formula & symmetry & case & functional & remark & result \\
\hline
amorphous multicomponent oxide with In, Ga and Zn cations in a mole ratio of 3:1:2 & - & O atom (bonded to 3 In and 1 Zn at 2.14 to 2.21 Å), defect-free, quenched sample 4 & r²SCAN with semicore states & such values missed their lab check; a learned potential made the glass & quadrupole coupling C_Q of ¹⁷O -2.79 MHz \\
ZnInGaO4 & R3m & Pt on In's site, ordered model, charge +1, no free-carrier scattering, 1e20 defects/cm³, averaged over directions & r²SCAN + T-matrix and Boltzmann transport & this method missed its lab check on dopants that give free carriers; the real, disordered material conducts heat much less well & lattice thermal conductivity at 300 K (with only the defect's mass change) 22.4 W/(m K) \\